Computed values

[GGA-PBEsol] MnPd5 (space group Amm2), +1.5% uniaxial strain along [100], other dimensions held: net spin moment = 0.00 μ_B/atom
[MACE-MPA-0 (machine-learned potential)] FeCo4Ga3 (space group R-3m) (remark: without LO-TO splitting): highest phonon wavenumber at q = 0 (without LO–TO splitting) = 230 cm-1